Computed values

1. product complex of the gas-phase reaction Hf(CH3O)3Cp + HOSiH2OSiH2OH → Hf(OSiH2OSiH2OH)(CH3O)2Cp + CH3OH, singlet; second reactant: a molecular model of a pair of neighbouring silanols; surface modeled: silica: ωB97X-D3(BJ) H-O bond distance (bond that forms during the reaction) 0.97 Å, Mayer bond order for the hydrogen–oxygen bond established in the course of the reaction 0.93
2. gas-phase reaction Mo(MeCp)(CO)(NO) + Si(OH)(NH2)3 → MoH(OSi(NH2)3)(MeCp)(CO)(NO), second reactant: a molecular model of a silanol on nitride; surface modeled: silicon nitride: ωB97X-D3(BJ) H–O distance in the product (broken bond) 3.47 Å, Mayer bond index for the cleaved H-O bond in the product 0.00, r(Mo–H) for the bond formed in the product 1.69 Å, Mayer bond order between the newly bonded Mo and H atoms in the product 0.78, r(Mo–O) for the bond formed in the product 2.02 Å, Mayer bond order between the newly bonded Mo and O atoms in the product 0.74
3. addition VOCl3(g) + H2O(g) → V(OH)2Cl3(g): ωB97X-D3(BJ) H–O distance in the product (broken bond) 3.93 Å, Mayer bond index for the cleaved H-O bond in the product 0.00, r(V–O) for the bond formed in the product 1.74 Å, Mayer bond order between the newly bonded V and O atoms in the product 1.32, r(H–O) for the bond formed in the product 0.97 Å, Mayer bond order between the newly bonded H and O atoms in the product 0.92
4. first-order saddle point on the gas-phase potential energy surface for Si(OCH3)3(CH2CH2CH3) + Si(OH)(CH3)(OSiH3)2 → Si(CH3)(OSiH3)2(OSi(OCH3)2(CH2CH2CH3)) + CH3OH, singlet path; second reactant: a molecular model of a silanol beside a methyl; surface modeled: a low-k organosilicate: ωB97X-D3(BJ) forming H–O bond length 1.15 Å, MBO(H···O) for the bond being formed 0.54
5. transition state of the gas-phase protolysis Ir(acac)(CO)2 + CH3OH → Ir(CH3O)(CO)2 + Hacac, singlet path; Hacac: acetylacetone (enol), acac: acetylacetonate: ωB97X-D3(BJ) forming H–O bond length 0.99 Å, MBO(H···O) for the bond being formed 0.83
6. product complex of the gas-phase reaction Si(OCH3)3(CH2CH2CH3) + SiF(OH)(OSiH3)2 → Si(OCH3)2(CH2CH2CH3)(OSiF(OSiH3)2) + CH3OH, singlet; second reactant: a molecular model of a silanol beside a fluoride; surface modeled: silica: ωB97X-D3(BJ) H-O bond distance (bond that forms during the reaction) 0.98 Å, Mayer bond order for the hydrogen–oxygen bond established in the course of the reaction 0.92
7. transition state of the gas-phase protolysis Ir(acac)(CO)2 + HCl → IrCl(CO)2 + Hacac, singlet path; Hacac: acetylacetone (enol), acac: acetylacetonate: ωB97X-D3(BJ) forming H–O bond length 1.16 Å, MBO(H···O) for the bond being formed 0.46
8. gas-phase reaction CoCp(CO) + SiH3OH → CoH(OSiH3)Cp(CO), second reactant: a molecular model of a lone silanol, in its smallest model; surface modeled: silica: ωB97X-D3(BJ) H–O distance in the product (broken bond) 2.39 Å, Mayer bond index for the cleaved H-O bond in the product 0.00, r(Co–H) for the bond formed in the product 1.44 Å, Mayer bond order between the newly bonded Co and H atoms in the product 0.83, r(Co–O) for the bond formed in the product 1.87 Å, Mayer bond order between the newly bonded Co and O atoms in the product 0.78
9. transition state of the gas-phase reaction MoOF4 + C6H5OH → Mo(OC6H5)(OH)F4, singlet path; second reactant: a molecular model of a phenolic hydroxyl; surface modeled: an oxidised carbon mask, or a resist: ωB97X-V distance between the H and O atoms of the bond being broken 1.27 Å, Mayer bond order of the scissile hydrogen–oxygen bond 0.35, forming Mo–O bond length 2.06 Å, MBO(Mo···O) for the bond being formed 0.64, forming H–O bond length 1.17 Å, MBO(H···O) for the bond being formed 0.53
10. reactant complex of the gas-phase protolysis Al(CH3CH(CH3)O)(CH3)2 + HCOOH → Al(HCOO)(CH3)2 + CH3CH(CH3)OH, in the singlet electronic state: ωB97X-D3(BJ) H-O bond distance (bond that forms during the reaction) 2.06 Å, Mayer bond order for the hydrogen–oxygen bond established in the course of the reaction 0.04
11. product complex of the gas-phase reaction Si(OCH3)3(CH2CH2CH3) + Si(OH)(NH2)3 → Si(NH2)3(OSi(OCH3)2(CH2CH2CH3)) + CH3OH, singlet; second reactant: a molecular model of a silanol on nitride; surface modeled: silicon nitride: ωB97X-D3(BJ) H-O bond distance (bond that forms during the reaction) 0.98 Å, Mayer bond order for the hydrogen–oxygen bond established in the course of the reaction 0.91
12. reactant complex of the gas-phase protolysis Ir(acac)(cod) + N2H4 → Ir(NH2NH)(cod) + Hacac, singlet; Hacac: acetylacetone (enol), acac: acetylacetonate, cod: 1,5-cyclooctadiene: ωB97X-D3(BJ) H-O bond distance (bond that forms during the reaction) 2.12 Å, Mayer bond order for the hydrogen–oxygen bond established in the course of the reaction 0.03
13. the reactant complex of the gas-phase reaction Ru(C6H6) + C6H5OH → RuH(OC6H5)(C6H6), triplet; second reactant: a molecular model of a phenolic hydroxyl; surface modeled: an oxidised carbon mask, or a resist: ωB97X-D3(BJ) distance between the H and O atoms whose bond is broken in the reaction 0.96 Å, H-O Mayer bond order (bond broken by the reaction) 0.96, Ru-H bond distance (bond that forms during the reaction) 3.73 Å, Mayer bond order for the ruthenium–hydrogen bond established in the course of the reaction 0.00, Ru-O bond distance (bond that forms during the reaction) 3.69 Å, Mayer bond order for the ruthenium–oxygen bond established in the course of the reaction 0.00
14. reactant-complex minimum on the gas-phase potential energy surface for Si(CH3)3(OCH3) + Si(OOH)(OSiH3)3 → Si(CH3)3(OOSi(OSiH3)3) + CH3OH, singlet; second reactant: a molecular model of a hydroperoxide; surface modeled: silica: ωB97X-D3(BJ) H-O bond distance (bond that forms during the reaction) 1.74 Å, Mayer bond order for the hydrogen–oxygen bond established in the course of the reaction 0.08
15. gas-phase reaction CH3C(O)OH + cyclo[OSiH2OSiH2] → CH3C(O)OSiH2OSiH2OH, second reactant: a molecular model of a siloxane ring of two Si; surface modeled: silica: ωB97X-D3(BJ) H–O distance in the product (broken bond) 2.12 Å, Mayer bond index for the cleaved H-O bond in the product 0.00
16. the product complex of the gas-phase silylation Hf(CH3O)4 + SiH4 → Hf(CH3O)3(SiH3) + CH3OH, singlet: ωB97X-D3(BJ) H-O bond distance (bond that forms during the reaction) 0.97 Å, Mayer bond order for the hydrogen–oxygen bond established in the course of the reaction 0.93
17. transition state of the gas-phase reaction Ru(cymene) + Si(OH)4 → RuH(OSi(OH)3)(cymene), triplet path; second reactant: a molecular model of a silanol, in a model with no Si-H; surface modeled: silica; cymene: p-cymene: ωB97X-D3(BJ) (remark: another of the model's groups binds in the highest saddle, which may lie too low) distance between the H and O atoms of the bond being broken 1.36 Å, Mayer bond order of the scissile hydrogen–oxygen bond 0.32, forming Ru–H bond length 1.64 Å, MBO(Ru···H) for the bond being formed 0.58, forming Ru–O bond length 2.13 Å, MBO(Ru···O) for the bond being formed 0.38
18. transition state of the gas-phase reaction MoOF4 + Si(OOH)(OSiH3)3 → Mo(OOSi(OSiH3)3)(OH)F4, singlet path; second reactant: a molecular model of a hydroperoxide; surface modeled: silica: ωB97X-D3(BJ) (remark: another of the model's groups binds in the highest saddle, which may lie too low) distance between the H and O atoms of the bond being broken 1.32 Å, Mayer bond order of the scissile hydrogen–oxygen bond 0.37, forming Mo–O bond length 2.20 Å, MBO(Mo···O) for the bond being formed 0.53, forming H–O bond length 1.16 Å, MBO(H···O) for the bond being formed 0.55
19. reactant complex of the gas-phase protolysis Rh(acac)3 + CH3OH → Rh(CH3O)(acac)2 + Hacac, singlet; Hacac: acetylacetone (enol), acac: acetylacetonate: ωB97X-D3(BJ) H-O bond distance (bond that forms during the reaction) 1.92 Å, Mayer bond order for the hydrogen–oxygen bond established in the course of the reaction 0.02
20. gas-phase reaction MoOF4 + B(OH)(OSiH3)2 → Mo(OB(OSiH3)2)(OH)F4, second reactant: a molecular model of boron's hydroxyl; surface modeled: silica: ωB97X-D3(BJ) H–O distance in the product (broken bond) 2.47 Å, Mayer bond index for the cleaved H-O bond in the product 0.00, r(Mo–O) for the bond formed in the product 1.87 Å, Mayer bond order between the newly bonded Mo and O atoms in the product 0.88, r(H–O) for the bond formed in the product 0.98 Å, Mayer bond order between the newly bonded H and O atoms in the product 0.91
21. transition state of the gas-phase reaction Mo(CO)5 + HOSiH2OSiH2OH → MoH(OSiH2OSiH2OH)(CO)5, singlet path; second reactant: a molecular model of a pair of neighbouring silanols; surface modeled: silica: ωB97X-D3(BJ) distance between the H and O atoms of the bond being broken 1.53 Å, Mayer bond order of the scissile hydrogen–oxygen bond 0.18, forming Mo–H bond length 1.72 Å, MBO(Mo···H) for the bond being formed 0.48, forming Mo–O bond length 2.20 Å, MBO(Mo···O) for the bond being formed 0.44
22. gas-phase reaction HF + Si(OCH3)(OSiH3)3 → CH3OH + SiF(OSiH3)3, second reactant: a molecular model of a methoxy group; surface modeled: silica: ωB97X-D3(BJ) H-O bond length in the first product (bond formed by the reaction) 0.96 Å, H–O Mayer bond order in the first product (new bond) 0.98, Si-F distance (new bond, second product) 1.58 Å, BO_Mayer(Si–F) of the new bond in product 2 1.22, Hirshfeld partial charge on Si at the reaction center of the second product 0.63 e
23. gas-phase reaction CoCp(CO) + C6H5OH → CoH(OC6H5)Cp(CO), second reactant: a molecular model of a phenolic hydroxyl; surface modeled: an oxidised carbon mask, or a resist: ωB97X-D3(BJ) H–O distance in the product (broken bond) 2.39 Å, Mayer bond index for the cleaved H-O bond in the product 0.00, r(Co–H) for the bond formed in the product 1.44 Å, Mayer bond order between the newly bonded Co and H atoms in the product 0.82, r(Co–O) for the bond formed in the product 1.87 Å, Mayer bond order between the newly bonded Co and O atoms in the product 0.75
24. the reactant complex of the gas-phase protolysis Co(acac)2 + N2H4 → Co(NH2NH)(acac) + Hacac, quartet; Hacac: acetylacetone (enol), acac: acetylacetonate: ωB97X-D3(BJ) H-O bond distance (bond that forms during the reaction) 2.19 Å, Mayer bond order for the hydrogen–oxygen bond established in the course of the reaction 0.03